Calculated properties

formula  theory  remark  computed Tauc gap [eV]
a-Ge32Te53S15 (at.%)  r2SCAN with HSE06's shift  a learned potential made the glass; this method failed a lab check: Tauc gap, between like materials  0.525
amorphous As13Ga13Ge5Te69  r2SCAN with HSE06's shift  a learned potential made the glass; this method failed a lab check: Tauc gap, between like materials  0.747